First-principles data

[HSE06 hybrid DFT] CsNdO2 in I41/amd: largest spin moment on one atom = 2.875 μB
[DFT (PBE)] SmFe4Co5Ge4 in I4/mcm: energy of formation = -0.26 eV per atom
[DFT (PBE)] Sr2CrZn4Ge in Cmcm: energy of formation = -0.14 eV per atom
[rev-vdW-DF2] Ge2Y2Te5 in P-3m1, uniaxially strained by -1.5% along [1-100]: mean electron mass = 0.25 electron masses
[GFN1-xTB (tight binding)] Co2NiSi6 in I4/mmm (remark: without LO-TO splitting): top optical phonon = 373 cm⁻¹
[optB86b-vdW] WReS4 in P-3m1: calculated band gap = 0.00 eV
[DFT (PBE)] Cd4SSeTe2 in R3m, +3% biaxial strain in the (0001) plane (remark: doubtful: the gap is so narrow that the bands may be inverted): mean electron mass = 0.05 electron masses
[HSE06@PBE] Cs4InNbBr12 in R-3m: calculated band gap = 2.05 eV
[DFT-LDA] ordered W0.25Mo0.75SSe in Cm, uniaxially strained by +4.5% along [001]: hole mass (harmonic mean over directions) = 0.706 m_e
[DFT (PBE)] ZrTiSiGe in Pmmm: energy of formation = -0.49 eV per atom
[DFT-LDA] spinel zirconium(IV) nitride (remark: doubtful): calculated smallest direct gap = 0.610 eV [lab value: Zr3N4 (cubic Th3P4 type, I-43d): band gap 1.6 eV (direct; spectroscopy combined with theory, soft X-ray spectroscopy)]
[PET-OMAD-S (machine-learned potential)] cinnabar mercury telluride in P3121: energy of formation = -0.10 eV per atom [lab value: HgTe (F-43m): formation enthalpy -7.6 kcal/mol (298 K)]